## NbV2C2 (R-3m)
DFT-r2SCAN results
plasma energy (a): 4.7 eV
plasma energy (c): 4.9 eV

## Ca4TbO(BO3)3 (#8)
DFT-r2SCAN results
remark: signs depend on the cell's orientation
Pockels coefficient (r53): 0.81 pm/V
Pockels coefficient (r13): 0.73 pm/V
Pockels coefficient (r23): -0.66 pm/V
Pockels coefficient (r51): 0.42 pm/V